| compound | space group | functional | electron effective mass along b [m_e] |
|---|---|---|---|
| monoclinic BaCuBe2F8 | C2/m, #12 | DFT-r2SCAN | 14 |